{"formula": "In5Ga3Te4Se4", "sg": "P3m1", "case": "-1.5% biaxial strain in the (0001) plane", "xc": "HSE06+D3", "lattice parameter a [Å]": 4.007, "unit-cell edge length c [Å]": 34.99, "mass density [g cm⁻³]": 5.493, "mean nearest-neighbour (NN) spacing [Å]": 2.642, "shortest Ga–neighbor distance in the first coordination shell [Å]": 2.539, "distance from Ga to its farthest first-shell neighbor [Å]": 2.648}
{"formula": "ThTeF2", "sg": "Pmmn", "xc": "DFT-r2SCAN", "lattice parameter a [Å]": 4.209, "lattice parameter b [Å]": 5.832, "unit-cell edge length c [Å]": 6.352, "mass density [g cm⁻³]": 8.469, "mean nearest-neighbour (NN) spacing [Å]": 2.659}
{"formula": "Ta2AlC MAX phase", "sg": "P63/mmc", "xc": "DFT-r2SCAN", "density of states within about 0.2 eV of the Fermi energy [states/eV per atom]": 0.317}
{"formula": "orthorhombic Ir₄SiGe", "sg": "Pmn2₁", "case": "[100]–[001] shear strain: +5.4%", "xc": "DFT-HSE06", "calculated bandgap [eV]": 0.00}
{"formula": "tetragonal MnCo₂Fe₉", "sg": "P4/mmm", "xc": "MEAM (force field)", "remark": "without LO-TO splitting", "highest Γ-point phonon frequency [1/cm]": 253}
{"formula": "triclinic AgHg₂GaSe₂S₂", "sg": "P1", "case": "constrained to the AgHg₂InSe₂S₂ lattice", "xc": "DFT-HSE06", "calculated smallest direct gap [eV]": 0.762}
{"formula": "monoclinic La₄NiPt₃Sn₂", "sg": "Cm", "case": "(010) in-plane biaxial strain of +1%", "xc": "DFT-PBEsol", "mean atomic volume [Å^3/atom]": 23.9}
{"formula": "Al5NPAs3", "sg": "Imm2", "case": "on the lattice of Ga5NPAs3", "xc": "DFT-HSE06", "mean nearest-neighbour (NN) spacing [Å]": 2.307, "mean radius of the first coordination shell around the aluminum site [Å]": 2.328}
{"formula": "tetragonal Zr₂TiC₂", "sg": "P4/mbm", "xc": "OFR2", "mean atomic volume [Å^3/atom]": 12.9}
{"formula": "monoclinic Ni₃Au₂CuSn₂", "sg": "Pm", "case": "uniaxially strained by +2.4% along [100]", "xc": "DFT-PBEsol", "mean atomic volume [Å^3/atom]": 14.8}
{"formula": "Co3Pb", "sg": "Cmcm", "xc": "DFT (LDA)", "density of states within about 0.2 eV of the Fermi energy [states/eV per atom]": 1.028, "spin polarization near the Fermi level [%]": -40.00, "highest spin magnetic moment among all atomic sites [Bohr magnetons]": 1.624}
{"formula": "tetragonal bismuth oxytelluride", "sg": "I4/mmm", "case": "uniaxially strained by +1% along [110], zero transverse strain", "xc": "DFT-r2SCAN", "E_strained − E_unstrained [meV atom⁻¹]": 0.874, "uniaxial stress (tension positive) [GPa]": 1.607}
{"formula": "rhombohedral FeCuAs₂O₆", "sg": "R3", "xc": "HLE17", "remark": "doubtful", "density of states within about 0.2 eV of the Fermi energy [states/eV per atom]": 0.183, "spin polarization near the Fermi level [%]": 99.93, "highest spin magnetic moment among all atomic sites [Bohr magnetons]": 3.463}
{"formula": "cubic Ni₂CoPb", "sg": "F-43m", "xc": "DFT-PBEsol", "mean atomic volume [Å^3/atom]": 13.2}
{"formula": "cubic HfNb₃Co₈Al₄", "sg": "Pm-3m", "xc": "DFT-PBEsol", "mean atomic volume [Å^3/atom]": 12.9}
{"formula": "rhombohedral Y₂MnZrS₆", "sg": "R3", "case": "(10-10) in-plane biaxial strain of -0.8%", "xc": "DFT-PBEsol", "highest spin magnetic moment among all atomic sites [Bohr magnetons]": 4.144, "E_strained − E_unstrained [meV atom⁻¹]": 0.818, "average in-plane stress (tensile positive) [GPa]": -0.689}